Simulation summary

At the HSE level, Nb$_{3}$Ti$_{2}$Mo$_{4}$ (space group P-3m1) shows a computed band gap of 0.00 eV.